Task: estimate the vdW-DF result for TiPt3S3TeSe4 (Cm) (remark: doubtful: it includes the strain energy of another functional's geometry).
Answer: ΔH_mix relative to TiPt3S3Se5 (Cm) and TiPt3S3Te5 (Cm) -2.682 meV atom⁻¹